Simulation summary

ZrTaV2Se6 in P-3c1 by r2SCAN+rVV10 (remark: the magnetic order is undecided) -> magnetic moment 0.05 Bohr magnetons per atom
Ti₆IrCu intermetallic in F4₁32 by r²SCAN (remark: the magnetic order is undecided) -> magnetic moment 0.00 Bohr magnetons per atom
MgTi₂Au intermetallic in P2₁/m by r²SCAN -> magnetic moment 0.00 Bohr magnetons per atom
AlSnTaO₆ (aluminum tin tantalum oxide) in P-42₁m by r2SCAN+rVV10 -> magnetic moment 0.00 Bohr magnetons per atom
Mg2Be3CN2 in P63/mmc by r²SCAN -> magnetic moment 0.00 Bohr magnetons per atom
Cu₅FeIn₆O₁₃ (copper iron indium oxide) in P-6m2 by r2SCAN+U -> magnetic moment 0.00 Bohr magnetons per atom
CrB-type VB by r²SCAN -> magnetic moment 0.00 Bohr magnetons per atom
ZnZrO3 in R-3 by r²SCAN -> magnetic moment 0.00 Bohr magnetons per atom
Mn₄RhAl intermetallic in Amm2 by r²SCAN -> magnetic moment 0.00 Bohr magnetons per atom
Mg₂SiSe₄ in I-4 by r2SCAN+rVV10 -> magnetic moment 0.00 Bohr magnetons per atom
AuGaZrO₄ (gold gallium zirconium oxide) in C2/c by r²SCAN -> magnetic moment 0.00 Bohr magnetons per atom
KTmAgO₂ (potassium thulium silver oxide) in P3 by r²SCAN (remark: 4f moments left out) -> magnetic moment 0.00 Bohr magnetons per atom